With HSE06 hybrid DFT, we obtain for Ru on C's site in C [Fd-3m] (charge +1, spin 1/2, about D2d symmetry, nucleus: C with 4 C at 1.52 to 1.56 Å, 2.57 Å from the atom with the most spin, mean of 4 alike) a ¹³C hyperfine tensor eigenvalue with the smallest absolute value of 26.3 MHz, a ¹³C hyperfine tensor eigenvalue with the second-largest absolute value of 26.3 MHz, a principal ¹³C hyperfine coupling constant of largest magnitude of 38.2 MHz and a core contribution to A_iso(¹³C) of -3.19 MHz.

Calculations on the Mo interstitial in 4H-SiC (4H polytype, charge +1, spin 1/2, about C3v symmetry, nucleus: C with 4 Si at 1.88 to 1.99 Å and 1 Mo at 2.31 Å, 2.31 Å from the atom with the most spin, mean of 3 alike) with HSE06 hybrid DFT yield a ¹³C hyperfine tensor eigenvalue with the smallest absolute value of -4.62 MHz, a ¹³C hyperfine tensor eigenvalue with the second-largest absolute value of -5.39 MHz, a principal ¹³C hyperfine coupling constant of largest magnitude of -6.08 MHz and a core contribution to A_iso(¹³C) of 0.63 MHz.